- Ta3W2 (space group I4/mmm): RPA@r2SCAN heat of formation -0.06 eV per atom
- MnFe2S4 (space group C2/m): DFT-HSE06 (remark: doubtful: it includes the strain energy of another functional's geometry) heat of formation -0.16 eV per atom